Computed values

formula	case	theory	C-H distance in the transition state (breaking bond) [Å]	magnitude of the transition state's imaginary frequency (rigid slab) [cm-1]	net Bader charge on the adsorbate in the transition state [e]	zero-point correction to the forward barrier [eV]
reaction Ir(acac)(CO)2* → Ir(CH3C(O)CC(CH3)O)(CO)2* + H* on Ir(111) precovered with 2.5 acac per nm²	1.61 nm² cell, acac: acetylacetonate	rev-vdW-DF2	1.48	695	-0.59	-0.16